First-principles data

According to GW (G0W0@r2SCAN), Lu4O5S (space group P-3m1) has a theoretical energy gap of 4.98 eV.

According to HSE06, SnSO4 (space group P21/m) has a theoretical energy gap of 5.12 eV.